Simulation summary

When NbPdAl (P63/mmc) (on the lattice of NbPdGa) is calculated with mBEEF, the electronic density of states near the Fermi level (within about 0.2 eV) is 0.650 states/eV per atom.
When Cu8 Ru1 (#139) (on the lattice of RuNi8) is calculated with DFT-PBEsol, the electronic density of states near the Fermi level (within about 0.2 eV) is 0.628 states/eV per atom.
We ran DFT (LDA) on Ni2Cu2Al (I4/mmm) (-2% biaxial strain in the (001) plane) and found that its electronic density of states near the Fermi level (within about 0.2 eV) is 0.408 states/eV per atom.
We ran BEEF-vdW on In2 Ni1 Pd1 (#225) and found that its electronic density of states near the Fermi level (within about 0.2 eV) is 0.426 states/eV per atom, its mean Fermi speed is 8.389 10⁵ m/s, its GH is 28.50 GPa, its VRH-averaged elastic modulus E is 78.24 GPa, its elastic stiffness c11 is 121.6 GPa and its elastic stiffness c12 is 92.92 GPa.
When Cu3 Nb4 (#191) is calculated with DFT (LDA), the electronic density of states near the Fermi level (within about 0.2 eV) is 0.932 states/eV per atom.
When Cu1 La1 Ni1 Sc1 (#38) is calculated with SCAN, the electronic density of states near the Fermi level (within about 0.2 eV) is 0.767 states/eV per atom.
We ran mBEEF on Ni2 Si2 Zr1 (#139) (on the lattice of TaNi2Si2) and found that its electronic density of states near the Fermi level (within about 0.2 eV) is 0.668 states/eV per atom.
When Nb1 Si4 Ti1 W2 (#25) is calculated with DFT-r2SCAN, the electronic density of states near the Fermi level (within about 0.2 eV) is 0.449 states/eV per atom.